Computed values

According to GW (G₀W₀@PBEsol), BaTiO2S (Pm) (-1.6% uniaxial strain along [010]) has a calculated VBM–CBM gap of 3.42 eV. According to PW91, NaCuCl2 (sodium copper chloride) (P4/mmm, No. 123) has a V/N of 19.5 Å3/atom. At the DFT (PBEsol) level, CsY2CuS4 (cesium yttrium copper sulfide) (Cmcm, No. 63) shows a B0 of 59 GPa. According to r2SCAN meta-GGA, LaCo2C2 (lanthanum cobalt carbide) (I4/mmm, No. 139) has a DOS within ~0.2 eV of EF of 0.458 states/eV per atom.